r2SCAN meta-GGA predicts that the H-decorated V_As near the interface between Al2O3 and cation-terminated In0.5Ga0.5As(001) (interface 1 (cation-terminated upper (001) face of In0.5Ga0.5As under Al2O3), 7.9 Å into In0.5Ga0.5As) (remark: one site in one model; shallow levels aren't counted) has a thermodynamically stable charge state for all Fermi levels in the In0.5Ga0.5As gap of 0.00 e.